Computed values

| Formula | Space group | Functional | Electron effective mass [m₀] |
|---|---|---|---|
| Cs$_2$PbSe$_2$O$_8$ | No. 166 | WC | 0.62 |
| Rb$_2$PbSe$_2$O$_8$ | No. 166 | r2SCAN | 0.60 |
| CuSiAsS | No. 160 | TASK | 0.27 |
| CdThBr6 | C2/m | HSE06+D3(BJ) | 0.51 |